a search for hops corrected in HSE06 (with a learned potential, which alone relaxed some or all structures) run on LaAl2 [I41/amd], ion: Al, by: vacancy, directions: 1 finished: Em(V_Al) along the lowest-barrier path (HSE06) = 0.66 eV